Calculated properties

- SiO2 on Si(111) (model 2), Si dangling bond (backed by three Si, a centre of the Pb family) near the interface, 1.1 Å into the Si from interface 2: TASK (remark: one site in one model; the same calculation in HSE06 failed its lab check) transition level above valence band of Si (0/-1) 0.70 eV